Relaxed structures from a DFT study of these cases, among others:
- a bilayer of GaSe-type Ga2SSe (Se-Ga-Ga-S from the bottom) on SnS2 in AbC AccA stacking; sites lettered from the bottom, anions in capitals, strained to a common lattice
- a bilayer of GaSe-type Ga2SSe (Se-Ga-Ga-S from the bottom) on SnS2 in AbC BaaB stacking; sites lettered from the bottom, anions in capitals, strained to a common lattice
- a bilayer of GaSe-type Ga2SSe (Se-Ga-Ga-S from the bottom) on SnS2 midway between AbC AccA and AbC BaaB stacking; sites lettered from the bottom, anions in capitals, strained to a common lattice
- a bilayer of GaSe-type Ga2SSe (Se-Ga-Ga-S from the bottom) on SnS2 in AbC CbbC stacking; sites lettered from the bottom, anions in capitals, strained to a common lattice
- a bilayer of GaSe-type Ga2SSe (Se-Ga-Ga-S from the bottom) on SnS2 sliding from AbC AccA to AbC BaaB stacking; sites lettered from the bottom, anions in capitals, strained to a common lattice
- a bilayer of GaSe-type Ga2SSe (Se-Ga-Ga-S from the bottom) on SnS2 with its upper layer shifted 1/6 of the cell's long diagonal from AbC CbbC stacking; sites lettered from the bottom, anions in capitals, strained to a common lattice
- a bilayer of GaSe-type Ga2SSe (Se-Ga-Ga-S from the bottom) on SnS2 with its upper layer shifted 5/12 of the cell's long diagonal from AbC CbbC stacking; sites lettered from the bottom, anions in capitals, strained to a common lattice
- a bilayer of GaSe-type Ga2SSe (Se-Ga-Ga-S from the bottom) on SnS2 with its upper layer shifted 7/12 of the cell's long diagonal from AbC CbbC stacking; sites lettered from the bottom, anions in capitals, strained to a common lattice

They can include metastable forms, forms that only their symmetry keeps from distorting, and reference structures, such as a clean host or a free molecule. Many lattices were held, and may come from another functional.

A free-standing sheet (2 Ga, 3 S, 1 Se and 1 Sn atoms), relaxed in r2SCAN+rVV10:
7
Lattice="3.1695 -1.8299 0 3.1695 1.8299 0 0 0 25" pbc="T T F"
S 0 0 6.757
Sn 2.113 0 8.223
S 4.226 0 9.69
Se 4.226 0 13.538
Ga 2.113 0 14.742
Ga 2.113 0 17.176
S 4.226 0 18.214

A free-standing sheet (2 Ga, 3 S, 1 Se and 1 Sn atoms), relaxed in r2SCAN+rVV10 with the layers' lateral shift held:
7
Lattice="3.1695 -1.8299 0 3.1695 1.8299 0 0 0 25" pbc="T T F"
S 0.006 0 6.905
Sn 2.116 0 8.371
S 4.218 0 9.839
Se 5.296 0 13.407
Ga 3.18 0 14.611
Ga 3.157 0 17.045
S 5.27 0 18.083

A free-standing sheet (2 Ga, 3 S, 1 Se and 1 Sn atoms), relaxed in r2SCAN+rVV10:
7
Lattice="3.1695 -1.8299 0 3.1695 1.8299 0 0 0 25" pbc="T T F"
S 0 0 7.085
Sn 2.113 0 8.551
S 4.226 0 10.018
Se 0 0 13.208
Ga 4.226 0 14.411
Ga 4.226 0 16.845
S 0 0 17.883

A free-standing sheet (2 Ga, 3 S, 1 Se and 1 Sn atoms), relaxed in r2SCAN+rVV10 with the layers' lateral shift held:
7
Lattice="3.1695 -1.8299 0 3.1695 1.8299 0 0 0 25" pbc="T T F"
S 6.335 0 7.057
Sn 2.111 0 8.523
S 4.232 0 9.99
Se 0.521 0 13.246
Ga 4.748 0 14.449
Ga 4.761 0 16.884
S 0.535 0 17.922

A free-standing sheet (2 Ga, 3 S, 1 Se and 1 Sn atoms), relaxed in r2SCAN+rVV10 with the layers' lateral shift held:
7
Lattice="3.1695 -1.8299 0 3.1695 1.8299 0 0 0 25" pbc="T T F"
S 6.336 0 7.025
Sn 2.112 0 8.49
S 4.23 0 9.957
Se 1.054 0 13.276
Ga 5.279 0 14.479
Ga 5.286 0 16.914
S 1.059 0 17.952

A free-standing sheet (2 Ga, 3 S, 1 Se and 1 Sn atoms), relaxed in r2SCAN+rVV10 with the layers' lateral shift held:
7
Lattice="3.1695 -1.8299 0 3.1695 1.8299 0 0 0 25" pbc="T T F"
S 0 0 7.04
Sn 2.113 0 8.506
S 4.226 0 9.973
Se 1.588 0 13.259
Ga 5.812 0 14.462
Ga 5.808 0 16.896
S 1.582 0 17.934

A free-standing sheet (2 Ga, 3 S, 1 Se and 1 Sn atoms), relaxed in r2SCAN+rVV10:
7
Lattice="3.1695 -1.8299 0 3.1695 1.8299 0 0 0 25" pbc="T T F"
S 0 0 7.067
Sn 2.113 0 8.532
S 4.226 0 9.999
Se 2.113 0 13.222
Ga 0 0 14.425
Ga 0 0 16.859
S 2.113 0 17.897

A free-standing sheet (2 Ga, 3 S, 1 Se and 1 Sn atoms), relaxed in r2SCAN+rVV10 with the layers' lateral shift held:
7
Lattice="3.1695 -1.8299 0 3.1695 1.8299 0 0 0 25" pbc="T T F"
S 6.335 0 6.898
Sn 2.111 0 8.364
S 4.232 0 9.831
Se 3.157 0 13.412
Ga 1.048 0 14.616
Ga 1.067 0 17.051
S 3.18 0 18.089

A free-standing sheet (2 Ga, 3 S, 1 Se and 1 Sn atoms), relaxed in rev-vdW-DF2:
7
Lattice="3.191 -1.8423 0 3.191 1.8423 0 0 0 25" pbc="T T F"
S 0 0 6.762
Sn 2.127 0 8.246
S 4.255 0 9.733
Se 4.255 0 13.488
Ga 2.127 0 14.715
Ga 2.127 0 17.166
S 4.255 0 18.221

A free-standing sheet (2 Ga, 3 S, 1 Se and 1 Sn atoms), relaxed in rev-vdW-DF2 with the layers' lateral shift held:
7
Lattice="3.191 -1.8423 0 3.191 1.8423 0 0 0 25" pbc="T T F"
S 0.007 0 6.906
Sn 2.131 0 8.39
S 4.244 0 9.877
Se 5.332 0 13.359
Ga 3.201 0 14.586
Ga 3.179 0 17.038
S 5.306 0 18.093

A free-standing sheet (2 Ga, 3 S, 1 Se and 1 Sn atoms), relaxed in rev-vdW-DF2:
7
Lattice="3.191 -1.8423 0 3.191 1.8423 0 0 0 25" pbc="T T F"
S 0 0 7.1
Sn 2.127 0 8.583
S 4.255 0 10.07
Se 0 0 13.148
Ga 4.255 0 14.376
Ga 4.255 0 16.828
S 0 0 17.883

A free-standing sheet (2 Ga, 3 S, 1 Se and 1 Sn atoms), relaxed in rev-vdW-DF2 with the layers' lateral shift held:
7
Lattice="3.191 -1.8423 0 3.191 1.8423 0 0 0 25" pbc="T T F"
S 6.376 0 7.074
Sn 2.125 0 8.557
S 4.263 0 10.044
Se 0.523 0 13.186
Ga 4.779 0 14.413
Ga 4.794 0 16.865
S 0.54 0 17.92

A free-standing sheet (2 Ga, 3 S, 1 Se and 1 Sn atoms), relaxed in rev-vdW-DF2 with the layers' lateral shift held:
7
Lattice="3.191 -1.8423 0 3.191 1.8423 0 0 0 25" pbc="T T F"
S 6.378 0 7.032
Sn 2.125 0 8.515
S 4.261 0 10.002
Se 1.061 0 13.223
Ga 5.314 0 14.45
Ga 5.322 0 16.902
S 1.067 0 17.957

A free-standing sheet (2 Ga, 3 S, 1 Se and 1 Sn atoms), relaxed in rev-vdW-DF2 with the layers' lateral shift held:
7
Lattice="3.191 -1.8423 0 3.191 1.8423 0 0 0 25" pbc="T T F"
S 6.381 0 7.052
Sn 2.127 0 8.535
S 4.255 0 10.022
Se 1.6 0 13.203
Ga 5.851 0 14.429
Ga 5.848 0 16.881
S 1.593 0 17.936

A free-standing sheet (2 Ga, 3 S, 1 Se and 1 Sn atoms), relaxed in rev-vdW-DF2:
7
Lattice="3.191 -1.8423 0 3.191 1.8423 0 0 0 25" pbc="T T F"
S 0 0 7.078
Sn 2.127 0 8.56
S 4.255 0 10.046
Se 2.127 0 13.167
Ga 0 0 14.393
Ga 0 0 16.845
S 2.127 0 17.9

A free-standing sheet (2 Ga, 3 S, 1 Se and 1 Sn atoms), relaxed in rev-vdW-DF2 with the layers' lateral shift held:
7
Lattice="3.191 -1.8423 0 3.191 1.8423 0 0 0 25" pbc="T T F"
S 6.378 0 6.896
Sn 2.125 0 8.38
S 4.261 0 9.867
Se 3.179 0 13.367
Ga 1.056 0 14.594
Ga 1.073 0 17.046
S 3.201 0 18.101

A free-standing sheet (2 Ga, 3 S, 1 Se and 1 Sn atoms), relaxed in optB86b-vdW:
7
Lattice="3.1842 -1.8384 0 3.1842 1.8384 0 0 0 25" pbc="T T F"
S 0 0 6.763
Sn 2.123 0 8.248
S 4.246 0 9.736
Se 4.246 0 13.487
Ga 2.123 0 14.716
Ga 2.123 0 17.163
S 4.246 0 18.221

A free-standing sheet (2 Ga, 3 S, 1 Se and 1 Sn atoms), relaxed in optB86b-vdW with the layers' lateral shift held:
7
Lattice="3.1842 -1.8384 0 3.1842 1.8384 0 0 0 25" pbc="T T F"
S 0.007 0 6.906
Sn 2.126 0 8.391
S 4.235 0 9.879
Se 5.322 0 13.36
Ga 3.195 0 14.589
Ga 3.172 0 17.037
S 5.294 0 18.094

A free-standing sheet (2 Ga, 3 S, 1 Se and 1 Sn atoms), relaxed in optB86b-vdW:
7
Lattice="3.1842 -1.8384 0 3.1842 1.8384 0 0 0 25" pbc="T T F"
S 0 0 7.094
Sn 2.123 0 8.578
S 4.246 0 10.066
Se 0 0 13.154
Ga 4.246 0 14.383
Ga 4.246 0 16.832
S 0 0 17.889

A free-standing sheet (2 Ga, 3 S, 1 Se and 1 Sn atoms), relaxed in optB86b-vdW with the layers' lateral shift held:
7
Lattice="3.1842 -1.8384 0 3.1842 1.8384 0 0 0 25" pbc="T T F"
S 6.363 0 7.071
Sn 2.12 0 8.555
S 4.254 0 10.043
Se 0.522 0 13.189
Ga 4.769 0 14.418
Ga 4.784 0 16.866
S 0.539 0 17.923

A free-standing sheet (2 Ga, 3 S, 1 Se and 1 Sn atoms), relaxed in optB86b-vdW with the layers' lateral shift held:
7
Lattice="3.1842 -1.8384 0 3.1842 1.8384 0 0 0 25" pbc="T T F"
S 6.364 0 7.029
Sn 2.121 0 8.513
S 4.252 0 10.001
Se 1.059 0 13.226
Ga 5.303 0 14.455
Ga 5.31 0 16.903
S 1.065 0 17.96

A free-standing sheet (2 Ga, 3 S, 1 Se and 1 Sn atoms), relaxed in optB86b-vdW with the layers' lateral shift held:
7
Lattice="3.1842 -1.8384 0 3.1842 1.8384 0 0 0 25" pbc="T T F"
S 6.368 0 7.046
Sn 2.123 0 8.531
S 4.246 0 10.018
Se 1.596 0 13.208
Ga 5.839 0 14.436
Ga 5.835 0 16.884
S 1.589 0 17.941

A free-standing sheet (2 Ga, 3 S, 1 Se and 1 Sn atoms), relaxed in optB86b-vdW:
7
Lattice="3.1842 -1.8384 0 3.1842 1.8384 0 0 0 25" pbc="T T F"
S 0 0 7.072
Sn 2.123 0 8.556
S 4.246 0 10.043
Se 2.123 0 13.172
Ga 0 0 14.399
Ga 0 0 16.847
S 2.123 0 17.905

A free-standing sheet (2 Ga, 3 S, 1 Se and 1 Sn atoms), relaxed in optB86b-vdW with the layers' lateral shift held:
7
Lattice="3.1842 -1.8384 0 3.1842 1.8384 0 0 0 25" pbc="T T F"
S 6.364 0 6.896
Sn 2.121 0 8.381
S 4.252 0 9.869
Se 3.171 0 13.367
Ga 1.053 0 14.597
Ga 1.072 0 17.044
S 3.195 0 18.101

A free-standing sheet (2 Ga, 3 S, 1 Se and 1 Sn atoms), relaxed in LDA:
7
Lattice="3.1348 -1.8098 0 3.1348 1.8098 0 0 0 25" pbc="T T F"
S 0 0 6.84
Sn 2.09 0 8.311
S 4.18 0 9.784
Se 4.18 0 13.494
Ga 2.09 0 14.703
Ga 2.09 0 17.109
S 4.18 0 18.15

A free-standing sheet (2 Ga, 3 S, 1 Se and 1 Sn atoms), relaxed in LDA with the layers' lateral shift held:
7
Lattice="3.1348 -1.8098 0 3.1348 1.8098 0 0 0 25" pbc="T T F"
S 0.006 0 6.997
Sn 2.093 0 8.468
S 4.171 0 9.942
Se 5.236 0 13.357
Ga 3.143 0 14.566
Ga 3.125 0 16.973
S 5.215 0 18.013

A free-standing sheet (2 Ga, 3 S, 1 Se and 1 Sn atoms), relaxed in LDA:
7
Lattice="3.1348 -1.8098 0 3.1348 1.8098 0 0 0 25" pbc="T T F"
S 0 0 7.224
Sn 2.09 0 8.694
S 4.18 0 10.169
Se 0 0 13.122
Ga 4.18 0 14.333
Ga 4.18 0 16.74
S 0 0 17.781

A free-standing sheet (2 Ga, 3 S, 1 Se and 1 Sn atoms), relaxed in LDA with the layers' lateral shift held:
7
Lattice="3.1348 -1.8098 0 3.1348 1.8098 0 0 0 25" pbc="T T F"
S 6.263 0 7.19
Sn 2.087 0 8.66
S 4.189 0 10.136
Se 0.514 0 13.165
Ga 4.695 0 14.375
Ga 4.71 0 16.782
S 0.53 0 17.823

A free-standing sheet (2 Ga, 3 S, 1 Se and 1 Sn atoms), relaxed in LDA with the layers' lateral shift held:
7
Lattice="3.1348 -1.8098 0 3.1348 1.8098 0 0 0 25" pbc="T T F"
S 6.265 0 7.145
Sn 2.088 0 8.615
S 4.187 0 10.09
Se 1.041 0 13.205
Ga 5.22 0 14.414
Ga 5.229 0 16.821
S 1.049 0 17.862

A free-standing sheet (2 Ga, 3 S, 1 Se and 1 Sn atoms), relaxed in LDA with the layers' lateral shift held:
7
Lattice="3.1348 -1.8098 0 3.1348 1.8098 0 0 0 25" pbc="T T F"
S 6.268 0 7.165
Sn 2.09 0 8.634
S 4.181 0 10.109
Se 1.57 0 13.186
Ga 5.747 0 14.394
Ga 5.746 0 16.801
S 1.566 0 17.842

A free-standing sheet (2 Ga, 3 S, 1 Se and 1 Sn atoms), relaxed in LDA:
7
Lattice="3.1348 -1.8098 0 3.1348 1.8098 0 0 0 25" pbc="T T F"
S 0 0 7.199
Sn 2.09 0 8.668
S 4.18 0 10.143
Se 2.09 0 13.143
Ga 0 0 14.352
Ga 0 0 16.759
S 2.09 0 17.799

A free-standing sheet (2 Ga, 3 S, 1 Se and 1 Sn atoms), relaxed in LDA with the layers' lateral shift held:
7
Lattice="3.1348 -1.8098 0 3.1348 1.8098 0 0 0 25" pbc="T T F"
S 6.267 0 6.984
Sn 2.088 0 8.455
S 4.184 0 9.929
Se 3.127 0 13.367
Ga 1.04 0 14.576
Ga 1.051 0 16.982
S 3.141 0 18.023

A free-standing sheet (2 Ga, 3 S, 1 Se and 1 Sn atoms), relaxed in r2SCAN+rVV10 with the layers' lateral shift held:
7
Lattice="3.1695 -1.8299 0 3.1695 1.8299 0 0 0 25" pbc="T T F"
S 3.168 1.825 6.973
Sn 2.112 -0.003 8.438
S 4.229 0.008 9.906
Se 1.055 0.445 13.335
Ga 5.28 0.45 14.539
Ga 5.284 0.467 16.973
S 1.059 0.467 18.011
